Computed values

Task: estimate the PET-OMAD-S (machine-learned potential) result for Li2BiNbO6 (R-3).
Answer: C44 84.10 GPa, Poisson's ratio (Hill) 0.247, longitudinal sound velocity v_l (polycrystalline) 5.947 km s⁻¹, transverse elastic wave velocity in the polycrystal 3.447 km s⁻¹ and Debye temperature from elastic constants 508.9 K

Task: estimate the PET-MAD-S 1.6+D3(BJ) (machine-learned potential) result for ordered InSe₀.₇₅S₀.₂₅ (No. 156).
Answer: C44 9.87 GPa

Q: What does PET-MAD-S 1.6 (machine-learned potential) give for Pt₆InBi (No. 123)?
A: The C44 is 70.35 GPa, the Poisson's ratio (Hill) is 0.352, the longitudinal sound velocity v_l (polycrystalline) is 3.728 km s⁻¹, the transverse elastic wave velocity in the polycrystal is 1.780 km s⁻¹ and the Debye temperature from elastic constants is 232.1 K.

Q: What does SevenNet-0 (machine-learned potential) give for HfZr3S8 (I-42m)?
A: The C44 is 7.64 GPa, the Poisson's ratio (Hill) is 0.424, the longitudinal sound velocity v_l (polycrystalline) is 5.438 km s⁻¹, the transverse elastic wave velocity in the polycrystal is 1.978 km s⁻¹ and the Debye temperature from elastic constants is 243.5 K.

Q: What does MACE-MPA-0+D3(BJ) (machine-learned potential) give for ordered In₀.₅Al₁.₅O₃ (No. 148)?
A: The C44 is 61.88 GPa.

Q: What does Stillinger-Weber (force field) give for Zn3HgSeTe3 (R3m)?
A: The C44 is 19.20 GPa.

Task: estimate the MACE-MPA-0 (machine-learned potential) result for BaSrNb2O6 (P4/mmm).
Answer: C44 53.97 GPa, Poisson's ratio (Hill) 0.307, longitudinal sound velocity v_l (polycrystalline) 6.537 km s⁻¹, transverse elastic wave velocity in the polycrystal 3.446 km s⁻¹ and Debye temperature from elastic constants 476.8 K

Q: What does MACE-MPA-0+D3(BJ) (machine-learned potential) give for ordered Hg₀.₅Zn₀.₅Te (No. 186)?
A: The C44 is 13.69 GPa, the Poisson's ratio (Hill) is 0.346, the longitudinal sound velocity v_l (polycrystalline) is 3.121 km s⁻¹, the transverse elastic wave velocity in the polycrystal is 1.516 km s⁻¹ and the Debye temperature from elastic constants is 160.1 K.

Q: What does SevenNet-l3i5 (machine-learned potential) give for Cs₂HgInBr₆ (No. 123)?
A: The C44 is 6.10 GPa.

Q: What does SevenNet-0 (machine-learned potential) give for Hf₃Co₃GeSi₂ (No. 189)?
A: The C44 is 71.72 GPa, the Poisson's ratio (Hill) is 0.355, the longitudinal sound velocity v_l (polycrystalline) is 4.759 km s⁻¹, the transverse elastic wave velocity in the polycrystal is 2.256 km s⁻¹ and the Debye temperature from elastic constants is 308.1 K.

Q: What does PET-OMat-S (machine-learned potential) give for TiV₃O₆ (No. 146)?
A: The C44 is 69.81 GPa, the Poisson's ratio (Hill) is 0.340, the longitudinal sound velocity v_l (polycrystalline) is 7.808 km s⁻¹, the transverse elastic wave velocity in the polycrystal is 3.842 km s⁻¹ and the Debye temperature from elastic constants is 580.9 K.

Task: estimate the PET-OMAD-S (machine-learned potential) result for PbZnSe₂ (No. 166).
Answer: C44 26.04 GPa, Poisson's ratio (Hill) 0.353, longitudinal sound velocity v_l (polycrystalline) 3.372 km s⁻¹, transverse elastic wave velocity in the polycrystal 1.608 km s⁻¹ and Debye temperature from elastic constants 189.6 K